Computed values

Within DFT-r2SCAN, Ga16Au10Na5 (space group P6_3/m) is found to have a modulus of rigidity of 30 GPa and a Young's modulus (Y) of 80 GPa. The (102) surface plane of SnBeCu2Te4 (space group I-42m) was studied in r²SCAN+rVV10, where its WF equals 5.24 eV. Cu3TbS3 (space group R-3) was studied in DFT-HSE06 (remark: 4f levels left out), where its calculated band-gap energy equals 2.13 eV. Experimentally, Cu3TbS3 (trigonal, P-3) has a band gap of 1.62 eV (conductivity). The (121) surface of MgCd4Se5 (space group I-4) was studied in r²SCAN+rVV10, where its surface energy γ equals 0.66 J/m2. Within DFT-PBEsol, Ti4HfN (space group C2/c) is found to have a modulus of rigidity of 69 GPa and a Young's modulus (Y) of 179 GPa. Within GW (G0W0@r²SCAN), RuMg2H6 (space group Fm-3m) (start: r²SCAN) is found to have a calculated band-gap energy of 4.76 eV. Within DFT-r2SCAN, Ru3Hf2Y (space group P4/mmm) is found to have a calculated band-gap energy of 0.00 eV. Within DFT-HSE06, cotunnite-type thorium disulfide is found to have a HSE06 maximum zone-center phonon frequency without the non-analytical term correction of 339 1/cm, a HSE06-calculated scattering efficiency S of the strongest Raman band above 50 cm⁻¹ of 213.7 10⁻⁹ per cm and steradian, a sum of HSE06 scattering efficiencies of all Raman peaks above 50 cm⁻¹ excluding longitudinal optical phonons of 915.4 10⁻⁹ per cm and steradian, an integrated intensity of the strongest Raman mode normalized to the total spectral area, calculated with HSE06 of 23 % and a wavenumber of the most intense Raman band calculated with HSE06 of 216 1/cm. Within Boltzmann equation in PET-OMat, on a structure that the potential relaxed and DFT didn't, Sr3ScGaO6 (space group R-3c) (temperature: 300) is found to have an average κL at 300 K (MLIP, BTE) of 4.85 W/m·K, a maximum directional lattice thermal conductivity κ_lat at T = 300 K (BTE with MLIP force constants) of 6.91 W/m·K, a lattice contribution to the thermal conductivity at 300 K, minimized over direction (Boltzmann equation, ML interatomic potential) of 3.82 W/m·K, a κL anisotropy (max/min) at 300 K from the phonon BTE with an ML potential of 1.81, an orientation-averaged phonon thermal conductivity at 300 K excluding phonon-isotope scattering (BTE with MLIP force constants) of 4.87 W/m·K and a MLIP-predicted mean relative line width of the phonon modes at 300 K from the Peierls-Boltzmann equation of 2.89 %. Within PBEsol, for the best-conducting or the mean polarisation, WTi (space group Cmmm) (wavelength: 555, thickness: 200) (remark: above a zero of ε1 at 2.32 eV that is too damped to count) is found to have a ħω_p of the lowest plasmon (most conductive polarisation or polarisation average) of 10.06 eV. Within DFT-r2SCAN, monoclinic Cu2SiS3 is found to have a ΔEf of -0.56 eV per atom. Na2O2Br (space group C2/c) was studied in r²SCAN+rVV10, where its incompressibility equals 30 GPa.